Simulation summary

* Sn3S (No. 25): r2SCAN+rVV10 shortest Sn–S bond length 2.67 Å, shortest Sn–Sn distance 2.96 Å